{"compound": "tetragonal MgCdZnHgS₄", "space_group": "I4̄", "method": "PBEsol", "reciprocal of the direction-averaged inverse hole effective mass [m_e]": 0.423, "G_H [GPa]": 20.48, "isotropic Young's modulus in the Voigt–Reuss–Hill (VRH) scheme [GPa]": 55.52, "highest Γ-point phonon frequency of the simulation cell [cm^-1]": 351.3, "E_mix (ref. MgCdHg₂S₄ and MgCdZn₂S₄, both I4̄2m) [meV per atom]": -3.977, "Poisson's ratio ν_H in the Hill approximation": 0.356}
{"compound": "MgSnPb3Se5", "space_group": "Cm", "method": "PBEsol", "remark": "doubtful: the gap is so narrow that the bands may be inverted", "reciprocal of the direction-averaged inverse hole effective mass [m_e]": 0.145}